First-principles data

r2SCAN run on BP (F-43m) with a substitutional germanium concentration of 1.3×10²¹ cm⁻³ (3.12% of the phosphorus sublattice), periodic array of neutral dopants, at the undoped r2SCAN lattice (remark: the same calculation in HSE06 missed its lab check) finished: SOC correction to m*_opt for the undoped host with rigid bands filled to the same hole density = 1 %
r2SCAN run on F-43m InSb host with silicon incorporated at 1.56% of the indium lattice positions (2.3×10²⁰ cm⁻³), periodic array of neutral dopants, at the undoped r2SCAN+rVV10 lattice (remark: the same calculation in HSE06 missed its lab check) finished: relative change in optical effective mass due to spin-orbit coupling for the undoped host with rigid bands at the same electron density = 0.0 %
r2SCAN run on BAs (F-43m) with a substitutional magnesium concentration of 1.1×10²¹ cm⁻³ (3.12% of the boron sublattice), periodic array of neutral dopants, at the undoped r2SCAN lattice (remark: the same calculation in HSE06 missed its lab check) finished: SOC correction to m*_opt for the undoped host with rigid bands filled to the same hole density = 10 %
r2SCAN run on 2H-CdS (P6₃mc) doped with Br at 6.25% of the S sites (1.2×10²¹ Br per cm³), periodic array of neutral dopants, at the undoped r2SCAN+rVV10 lattice (remark: the same calculation in HSE06 missed its lab check) finished: relative change in optical effective mass due to spin-orbit coupling for the undoped host with rigid bands at the same electron density = 0.0 %
r2SCAN run on crystalline GaAlAs2 (P-4m2) with 6.8×10²⁰ cm⁻³ of Zn impurities at 6.25% Al-site occupancy, ordered alloy, periodic array of neutral dopants, at the undoped r2SCAN lattice (remark: the same calculation in HSE06 missed its lab check) finished: SOC correction to m*_opt for the undoped host with rigid bands filled to the same hole density = 23 %